First-principles data

Compound	Symmetry	Theory	Remark	E$_{f}$ [eV per atom]
MgIn$_{2}$O$_{4}$	I4/mmm	MACE-MPA-0 (machine-learned potential)	-	-1.6
Al$_{6}$Sb$_{5}$Bi	P-4m2	PET-OMAD-S (machine-learned potential)	-	-0.1
Cr$_{3}$RuAs$_{4}$	P2/m	GGA-PBEsol	-	-0.1
Cd$_{2}$HgSe$_{3}$	P3m1	GGA-PBEsol	-	-0.4
Mo$_{3}$SnSe$_{8}$	P-6m2	r²SCAN	doubtful: it includes the strain energy of another functional's geometry	-0.5
chromium titanium ruthenium oxide CrTiRu₂O₈	P2/m, #10	GGA-PBE	doubtful	-1.6
CaAgCoAs$_{2}$	I-4m2	MACE-MPA-0 (machine-learned potential)	-	-0.3
HfTi2ZrSi4	Pmmm	optB86b-vdW	doubtful: it includes the strain energy of another functional's geometry	-0.5